| Compound | Symmetry | Theory | Shear modulus [GPa] | Young's modulus [GPa] | lab value |
|---|---|---|---|---|---|
| CdTe | P6422 | r²SCAN+rVV10 | 18 | 49 | CdTe (F-43m): shear modulus 14.2 GPa; CdTe (zincblende, F-43m): Young's modulus 37 GPa |